| Formula | Symmetry | Functional | m_e* [m_0] |
|---|---|---|---|
| tetragonal ordered Hf0.25Zr0.75S2 | I-42m | DFT-r2SCAN | 0.33 |